Simulation summary

Within r2SCAN meta-GGA, an O atom (bonded to 1 In, 1 Ga and 2 Zn; 3.04 Å from the defect) at interstitial H (charge -1; as a hydroxyl; nearest metals Ga at 2.3 Å, Ga at 2.5 Å, Zn at 2.8 Å, In at 2.9 Å and In at 3.0 Å) in InGaZnO₄ in the amorphous phase (remark: not checked against measurements; a learned potential made the glass; it may ionize in a larger cell; metals trap two of the electrons, and in HSE06 such forms are almost never as stable as charge +1; includes a lasting rearrangement of the glass; without the cell's charged background, about 0.2 eV higher per unit of positive charge; with the core hole its sign may differ) is found to have an initial-state contribution to the O 1s binding energy shift from the average over O atoms in the defect-free film of 0.51 eV and an initial-state O 1s core-level binding energy shift relative to the same atom in the defect-free structure of 0.36 eV.

An O atom (bonded to 2 In, 1 Ga and 1 Zn; 3.57 Å from the defect) at interstitial H (charge -1; as a hydroxyl; nearest metals In at 2.3 Å, Zn at 2.5 Å, In at 2.6 Å, Zn at 2.8 Å and In at 2.9 Å) in amorphous In-Ga-Zn oxide (In:Ga:Zn = 4:2:3) was studied in r2SCAN meta-GGA (remark: not checked against measurements; a learned potential made the glass; metals trap two of the electrons, and in HSE06 such forms are almost never as stable as charge +1; includes a lasting rearrangement of the glass; without the cell's charged background, about 0.2 eV higher per unit of positive charge; with the core hole its sign may differ), where its initial-state contribution to the O 1s binding energy shift from the average over O atoms in the defect-free film equals 0.09 eV and its initial-state O 1s core-level binding energy shift relative to the same atom in the defect-free structure equals -0.10 eV.